Computed values

| crystal | case | functional | remark | result |
|---|---|---|---|---|
| clean CoSi2(111) surface with Si–Co–Si trilayer termination | Cl atom (in CH3Cl2Si; bonded to Si, and to Si of the surface) of reacted SiMeCl3 (split into CH3Cl2Si (on Co and Si) and Cl (on Co and Si)), coverage 0.91 per nm² | RPBE ΔSCF on r2SCAN+rVV10 geometries | its lab check passed, but had no case like this; other products may be lower | Cl 2p3/2 core-level binding energy (CLBE, Fermi-level reference, aligned to one measured peak) 199.01 eV |
| SiH3I* → SiH2I* + H* step on the Ni-terminated δ-Ni2Si(100) slab (axes b < a < c) | - | r2SCAN+rVV10//rev-vdW-DF2 | the same calculation in rev-vdW-DF2 missed its lab check; it probably has a faster way to split | activation energy from the adsorbed reactant 0.00 eV; transition-state energy referenced to the vapor-phase reactant -2.61 eV |